{"formula": "melt-quenched amorphous InGaZnO4 (quench rate 270 K/ps)", "case": "Zn atom (neighbours O at 1.89, 1.90, 1.95 and 2.27 Å; nearest metal Zn at 2.97 Å; 2.9 Å from the defect) at interstitial H (charge +1; as a hydroxyl; nearest metals Ga at 2.4 Å, Zn at 2.5 Å, Zn at 2.6 Å, In at 2.9 Å and Zn at 2.9 Å)", "xc": "HSE06 ΔSCF on r²SCAN geometries", "remark": "not checked against measurements; a learned potential made the glass; includes a lasting rearrangement of the glass; without the cell's charged background, about 0.2 eV higher per unit of positive charge", "Zn 2p binding energy relative to the average for zinc in the defect-free film [eV]": 0.20}